Simulation summary

Rh₂ErB₂C (I4/mmm, no. 139)
functional: GGA-PBEsol
remark: 4f moments left out
net magnetic moment: 0.00 μB per atom

Ga₃Ca₇N₂ (Cmmm, no. 65)
functional: r²SCAN, with independent particles
film's extinction coefficient k at 193 nm: 1.34
film's refractive index n at 193 nm: 0.85
thickness for an optical density of 3 at 193 nm: 85 nm